First-principles data

According to SevenNet-l3i5 (machine-learned potential), YScHf (space group I4mm) has an energy of formation of 0.11 eV per atom.

According to optB88-vdW, Ti3Ru (space group Cmcm) has an energy of formation of -0.38 eV per atom.

At the OFR2 level, HfWO4 (space group Cmmm) shows an energy of formation of -2.59 eV per atom.

At the PBEsol level, K2ThSnSeS3 (space group Pm) shows an energy of formation of -1.37 eV per atom.

According to r2SCAN, vanadium tetraphosphide (VP4) (space group C2/c) has an energy of formation of -0.41 eV per atom.

According to rSCAN, Ti6PtSn (space group Pm-3) has an energy of formation of -0.51 eV per atom.

At the optB88-vdW level, Ga4AlSb5 (space group I-4m2) shows an energy of formation of -0.18 eV per atom.

According to PBEsol, LaSc3N4 (space group P-43m) has an energy of formation of -1.56 eV per atom.

At the PET-OMAD-S (machine-learned potential) level, CdPt2Si2 (space group C2/m) shows an energy of formation of -0.52 eV per atom.

According to TM, potassium lanthanum tetrafluoride (KLaF4) (space group P4/mmm) has an energy of formation of -3.82 eV per atom.

According to LDA, Ca2AuAs (space group Fm-3m) has an energy of formation of -1.03 eV per atom.

According to PBEsol, TlLaSTe (space group R3m) has an energy of formation of -1.29 eV per atom.

At the PBEsol level, ordered Zn0.25Cd0.75Se0.5Te0.5 (space group Amm2) shows an energy of formation of -0.46 eV per atom.

At the BEEF-vdW level, RbZn5 (space group P6/mmm) shows an energy of formation of 0.04 eV per atom.

At the PET-OMAD-S (machine-learned potential) level, InZn4Al2 (space group C2/m) (remark: doubtful) shows an energy of formation of 0.07 eV per atom.

According to BLYP, In4GeBi2S (space group I-42m) (remark: doubtful: it includes the strain energy of another functional's geometry) has an energy of formation of -0.13 eV per atom.

According to r2SCAN, MgScGaS4 (space group Imma) has an energy of formation of -1.57 eV per atom.

At the HSE06 level, CsIrSe2 (space group P-3m1) shows an energy of formation of -0.75 eV per atom.

According to LDA, Hg4SSe2Te (space group Pmm2) has an energy of formation of -0.20 eV per atom.

According to r²SCAN+rVV10, VTi2Se4Te2 (space group C2/m) has an energy of formation of -0.99 eV per atom.

According to SevenNet-l3i5 (machine-learned potential), NbRuPtAl (space group I-4m2) has an energy of formation of -0.68 eV per atom.

According to r²SCAN+rVV10, MoSTe (space group P-6m2) has an energy of formation of -0.60 eV per atom.

At the rev-vdW-DF2 level, Ti5Te (space group C2/m) (remark: doubtful: it includes the strain energy of another functional's geometry) shows an energy of formation of -0.18 eV per atom.

At the LDA level, Ba2AuP (space group R3m) (remark: doubtful: it includes the strain energy of another functional's geometry) shows an energy of formation of -0.76 eV per atom.